Simulation summary

B3LYP run on ordered GeMgSe0.5STe0.5 (Cm, #8) (remark: doubtful: it includes the strain energy of another functional's geometry) finished: mixing energy relative to Ge2Mg2S3Te and Ge2Mg2Se3Te in the Cm structure = 12.23 meV per atom